Computed values

With r2SCAN+rVV10, we obtain for the reaction 1/2 I2(g) → I(surface) on initially bare Ge(100), with buckled dimers (p(2×2)), after adsorbing 4.7 I per nm² (1.28 nm² cell) (remark: this method missed its lab check on metals) a mean reaction energy (from zero up to this coverage) of -1.65 eV and a mean reaction energy (from 3.1 per nm² up to this coverage) of -1.57 eV.
Calculations on the reaction HBr(g) → HBr(surface, split or whole) on initially bare Si(111), with adatoms and rest atoms (2×2), after adsorbing 2.0 HBr per nm² (1.53 nm² cell) with RPBE//r2SCAN+rVV10 (remark: r2SCAN+rVV10 missed its lab check on metals; a rebuilt layer, which a real surface needn't reach) yield a mean reaction energy (from zero up to this coverage) of -2.51 eV and a mean reaction energy (from 0.7 per nm² up to this coverage) of -2.53 eV.
With HSE06//r2SCAN+rVV10, we obtain for the reaction O(surface) + 1/2 S2(g) → S(surface) + 1/2 O2(g) on initially bare rutile SnO2(110), after replacing 7.0 O per nm² by S (1.29 nm² cell) (remark: not checked against measurements; sensitive to the slab's thickness) a mean reaction energy (from zero up to this coverage) of 1.23 eV.
With r2SCAN+rVV10, we obtain for the reaction 1/2 H2(g) → H(surface) on initially bare 4H-SiC(11-20), after adsorbing 29.8 H per nm² (1.07 nm² cell) (remark: this method missed its lab check on metals; a rebuilt layer, which a real surface needn't reach) a mean reaction energy (from zero up to this coverage) of -0.65 eV and a mean reaction energy (from 22.4 per nm² up to this coverage) of -0.10 eV.
With r2SCAN+rVV10, we obtain for the reaction HF(g) → HF(surface, split or whole) on diamond(111), with one H on each top C atom, after adsorbing 1.1 HF per nm² (cell area 0.88 nm²) (remark: this method missed its lab check on metals; a rebuilt layer, which a real surface needn't reach; this coverage is unstable against its neighbours, or a lower structure was missed) a mean reaction energy (from zero up to this coverage) of 2.64 eV.
Calculations on the reaction HF(g) → F(surface) + 1/2 H2(g) on F adsorbed on clean Au(111), coverage 6.9 nm⁻² (cell area 0.87 nm²) with rev-vdW-DF2//r2SCAN+rVV10 (remark: r2SCAN+rVV10 missed its lab check; a rebuilt layer, which a real surface needn't reach) yield a mean reaction energy (from zero up to this coverage) of 1.06 eV.
Calculations on the reaction 1/2 N2(g) → N(surface) on N adsorbed on clean Ir(100), coverage 6.8 nm⁻² (cell area 1.18 nm²) with RPBE//r2SCAN+rVV10 (remark: r2SCAN+rVV10 missed its lab check) yield a mean reaction energy (from zero up to this coverage) of 0.19 eV and a mean reaction energy (from 3.4 per nm² up to this coverage) of 0.29 eV.
With rev-vdW-DF2//r2SCAN+rVV10, we obtain for the reaction O(g) → O(surface) on O adsorbed on clean Rh(111), coverage 1.3 nm⁻² (cell area 0.75 nm²) (remark: r2SCAN+rVV10 missed its lab check; its electronic state is in doubt; r2SCAN+rVV10's magnetism here may be an artefact) a mean reaction energy (from zero up to this coverage) of -5.29 eV.
With RPBE//r2SCAN+rVV10, we obtain for the reaction H2O(g) → O(surface) + H2(g) on O adsorbed on clean Ag(100), coverage 0.8 nm⁻² (cell area 1.33 nm²) (remark: r2SCAN+rVV10 missed its lab check) a mean reaction energy (from zero up to this coverage) of 2.07 eV.
With RPBE//r2SCAN+rVV10, we obtain for the reaction OH(surface) + HCl(g) → Cl(surface) + H2O(g) on hydroxylated anatase TiO2(001) surface bearing 4.7 terminal OH/nm², after 4.7 OH/nm² were substituted by Cl (cell area 1.28 nm²) (remark: not checked against measurements) a mean reaction energy (from zero up to this coverage) of 0.10 eV and a mean reaction energy (from 3.1 per nm² up to this coverage) of 0.30 eV.
Calculations on the reaction 2 N(surface) + 3/2 O2(g) → 3 O(surface) + N2(g) on initially bare GaN(10-10), after replacing 2 N by 3 O at 6.1 places per nm² (cell area 0.99 nm²) with rev-vdW-DF2//r2SCAN+rVV10 (remark: not checked against measurements) yield a mean reaction energy (from zero up to this coverage) of -8.19 eV.
Calculations on the reaction HF(g) → F(surface) + 1/2 H2(g) on rearranged bare-surface C54-TiSi2(001) with 15.3 F atoms per nm² adsorbed (cell area 1.57 nm²) with RPBE//r2SCAN+rVV10 (remark: not checked against measurements; a rebuilt layer, which a real surface needn't reach) yield a mean reaction energy (from zero up to this coverage) of -1.08 eV.
Calculations on the reaction OH(surface) + 1/2 Br2(g) → Br(surface) + 1/2 O2(g) + 1/2 H2(g) on hydroxylated, reconstructed tetragonal SrTiO3(001) with a SrO termination, twofold Sr-bridging OH and lattice OH, following replacement of 0.8 OH per nm² by Br (cell area 1.21 nm²) with rev-vdW-DF2//r2SCAN+rVV10 (remark: not checked against measurements) yield a mean reaction energy (from zero up to this coverage) of 0.84 eV.
Calculations on the reaction O(g) → O(surface) on ZrN (100) surface, bare before adsorption, with 2.4 × 10¹⁴ O atoms/cm² adsorbed (cell area 0.84 nm²) with RPBE//r2SCAN+rVV10 (remark: not checked against measurements; a rebuilt layer, which a real surface needn't reach) yield a mean reaction energy (from zero up to this coverage) of -5.98 eV.
With rev-vdW-DF2//r2SCAN+rVV10, we obtain for the reaction O(surface) + Cl2(g) → 2 Cl(surface) + 1/2 O2(g) on hexagonal La2O3 (0001), bare before modification, with 1.7 O/nm² substituted by 2 Cl each (cell area 1.20 nm²) (remark: not checked against measurements) a mean reaction energy (from zero up to this coverage) of -1.66 eV.